crystal  system  functional  remark  eQV_zz/h at the ¹⁷O nucleus [MHz]  Voronoi spin population of the atom [electrons]
baddeleyite-type HfO2  Cu–Zr complex (Cu_i–Zr_Hf), charge 0, spin 1/2, about C1 symmetry, nucleus: O with 3 Hf at 2.12 to 2.22 Å and 1 Zr at 2.32 Å, 2.32 Å from the atom with the most spin  r2SCAN on HSE06 geometries  this charge is never the stable one  -0.51  0.057